Calculated properties

- CrTaN2 (P3m1), ferromagnetic (0001) sheets with alternating magnetization: DFT-PBEsol net magnetic moment μ 0.00 μB per atom
- VPbCuF7 (C2): DFT (r2SCAN) net magnetic moment μ 0.29 μB per atom
- HfZrTaO6 (P3m1): DFT-PBE density ρ 9.288 g/cm3, mean NN distance 2.177 Å, lattice constant a 3.577 Å, length of lattice vector c 8.820 Å, ⟨d⟩ from the Ta site to its 8 NNs 2.172 Å
- Co4Na3Ge4 (I-43m): DFT-PBE V/N 17.1 Å^3/atom
- arsenic trisulfide (P-1): GLLB-SC m_e* 0.65 m0
- PtCoRuSi6 (Imm2), ε_biax = +1.5% in the (100) plane: DFT-PBE longest Co–neighbour distance in the first coordination sphere 2.349 Å, perpendicular strain ε_⊥ along the (100) normal -1.226 %
- CoRhFe2 (Cmcm): DFT-PBE lattice constant a 5.863 Å, lattice parameter b 8.310 Å, length of lattice vector c 4.126 Å, density ρ 9.037 g/cm3, mean NN distance 2.497 Å, minimum first-shell coordination distance d_min of Rh 2.524 Å
- BiFePbBaO6 (F-43m), FM state: DFT-PBE (remark: doubtful) electronic density of states near the Fermi level (within about 0.4 eV) 0.173 states/eV per atom, electron spin polarization in an energy window around E_F -63.04 %